reduced-density amorphous InGaZnO$_{4}$ (ρ = 4.75 g cm⁻³), O atom (bonded to 2 In and 2 Zn; 3.16 Å from the defect) at interstitial H (charge -1; as a hydroxyl; nearest metals In at 2.5 Å, Zn at 2.6 Å, In at 2.8 Å, Zn at 2.8 Å and Zn at 2.8 Å)
functional: HSE06 on r2SCAN geometries
remark: such values missed their lab check; a learned potential made the glass; metals trap two of the electrons, and in HSE06 such forms are almost never as stable as charge +1; includes a lasting rearrangement of the glass; the sign means little, as η is near 1
¹⁷O NMR quadrupolar coupling parameter C_Q: -1.88 MHz